Au3 Pd1 Zn2 in C2/m by r2SCAN → mean Bader basin volume (Pd) 17.3 Å³, mean Bader basin volume (Au) 19.6 Å³, mean Bader basin volume (Zn) 11.3 Å³
Ag1 Te2 Y1 in P3m1 by r2SCAN+rVV10 → mean Bader basin volume (Ag) 24.4 Å³, mean Bader basin volume (Y) 16.6 Å³, mean Bader basin volume (Te) 42.2 Å³
RbCdUBr6 in P-31c by r2SCAN+U → mean Bader basin volume (Rb) 30.7 Å³, mean Bader basin volume (Cd) 17.3 Å³, mean Bader basin volume (U) 23.1 Å³, mean Bader basin volume (Br) 42.8 Å³
Mn4AlGe in Pmc21 by r2SCAN → mean Bader basin volume (Mn) 13.6 Å³, mean Bader basin volume (Al) 11.6 Å³, mean Bader basin volume (Ge) 18.9 Å³